{"compound": "Ti4Ir3", "system": "film, in (10-10) orientation,, about 13 Å thick, with zirconium in place of the outermost titanium", "method": "hybrid DFT (HSE06)", "calculated Eg [eV]": 0.00}
{"compound": "Mg2Ti3AlS8", "space_group": "R-3m", "system": "substitutional Ag on the Mg site, 1 of 4 replaced", "method": "DFT (r2SCAN)", "electronic DOS in a window of about ±0.4 eV centered on the Fermi energy [states/eV per atom]": 0.331, "degree of spin polarisation around EF [%]": 87.66, "net spin magnetisation per cell [μ_B]": 4.999, "maximum spin magnetic moment on a single atom [μ_B]": 0.785}
{"compound": "CoCu3In6", "space_group": "P3m1", "method": "DFT (r2SCAN)", "cell volume per atom [Å^3/atom]": 18.6}
{"compound": "Hg2SeTe", "space_group": "P-4m2", "system": "Br substituting for Se, 1 in 8", "method": "DFT (r2SCAN)", "cell parameter a [angstrom]": 4.567, "lattice parameter c [angstrom]": 12.70, "average nearest-neighbor distance at the 4-coordinate dopant site [angstrom]": 3.065, "ΔV/V (per-atom volumes) [%]": 2.100}
{"compound": "MoPt3Ni3", "space_group": "P63/m", "system": "(0001) surface, 10.7 Å film", "method": "vdW-DF2", "WF [eV]": 5.57}
{"compound": "(010)-oriented Cs2PbSbH surface", "space_group": "P2_1/m", "system": "7.0 Å thick layer", "method": "HISS", "calculated smallest direct gap [eV]": 1.466}
{"compound": "TaAl", "space_group": "P63/mmc", "system": "neutral Ta-on-Al antisite, 36-atom cell", "method": "DFT (PBEsol)", "electronic DOS in a window of about ±0.4 eV centered on the Fermi energy [states/eV per atom]": 0.560}
{"compound": "Ge3Te4", "space_group": "R-3m", "system": "substitutional Pb on the Ge site (site 1 of 2), 1 of 12 replaced", "method": "DFT-LDA", "electronic DOS in a window of about ±0.4 eV centered on the Fermi energy [states/eV per atom]": 0.551}
{"compound": "α-Zn3V2O8", "system": "substitutional Hf on the vanadium site, 1 of 4 replaced", "method": "DFT (PBEsol)", "remark": "doubtful", "net spin magnetisation per cell [μ_B]": 0.491, "maximum spin magnetic moment on a single atom [μ_B]": 0.064}
{"compound": "Fe3CoPt2Ni2", "space_group": "Pmmm", "system": "neutral Ni vacancy (next to 8 Fe and 4 Pt), 32-atom cell", "method": "DFT (PBEsol)", "electronic DOS in a window of about ±0.4 eV centered on the Fermi energy [states/eV per atom]": 0.914, "degree of spin polarisation around EF [%]": -33.26, "net spin magnetisation per cell [μ_B]": 47.55, "maximum spin magnetic moment on a single atom [μ_B]": 2.894}
{"compound": "RhAsP", "space_group": "P21/c", "system": "(001) surface, 11.0 Å film", "method": "TASK", "WF [eV]": 4.73}
{"compound": "RbCu2Br3", "space_group": "Cmcm", "system": "substitutional Se on the Br site (4-fold site), 1 of 12 replaced", "method": "DFT (PBEsol)", "net spin magnetisation per cell [μ_B]": 0.961, "maximum spin magnetic moment on a single atom [μ_B]": 0.141}
{"compound": "beta-GaSe", "space_group": "P6_3/mmc", "system": "substitutional Pd on the Ga site, 1 of 16 replaced", "method": "rev-vdW-DF2", "remark": "doubtful: the moment doesn't fit the electron count, so bands are partly filled on this k-mesh", "net spin magnetisation per cell [μ_B]": 0.556, "maximum spin magnetic moment on a single atom [μ_B]": 0.195}
{"compound": "Hf5MnSb2", "space_group": "C2/c", "system": "neutral missing Mn atom, 32 atoms/cell", "method": "DFT (PBEsol)", "electronic DOS in a window of about ±0.4 eV centered on the Fermi energy [states/eV per atom]": 0.902, "maximum spin magnetic moment on a single atom [μ_B]": 0.000}
{"compound": "(11-20)-oriented Nb4NiInC2 surface", "space_group": "P-6m2", "system": "7.8 Å thick layer", "method": "HISS", "WF [eV]": 3.49}
{"compound": "MgFeAlO4", "space_group": "Imma", "method": "DFT (PBEsol)", "maximum spin magnetic moment on a single atom [μ_B]": 3.914}